Ga2Pt3Yb in P6/mmm
functional: DFT (r2SCAN)
ε_2 at 0.5 eV excluding the intraband (Drude) term: 167
ε_2 at 0.75 eV excluding the intraband (Drude) term: 52
ε_2 at 1 eV excluding the intraband (Drude) term: 37
ε_2 at 1.25 eV excluding the intraband (Drude) term: 26
ε_2 at 1.5 eV excluding the intraband (Drude) term: 18
ε_2 at 2 eV excluding the intraband (Drude) term: 12

HfYAs2 in R-3m
functional: DFT (r2SCAN)
ε_2 at 0.5 eV excluding the intraband (Drude) term: 11
ε_2 at 0.75 eV excluding the intraband (Drude) term: 11
ε_2 at 1 eV excluding the intraband (Drude) term: 7.1
ε_2 at 1.25 eV excluding the intraband (Drude) term: 5.5
ε_2 at 1.5 eV excluding the intraband (Drude) term: 5.4
ε_2 at 2 eV excluding the intraband (Drude) term: 7.3